Calculated properties

When TiC (Fm-3m) is measured, the mean surface energy is 1.19 J/m² (polycrystal). DFT-PBEsol predicts that rock-salt titanium carbide (001) (6.4 Å thick film) has a surface energy γ of 1.92 J/m2.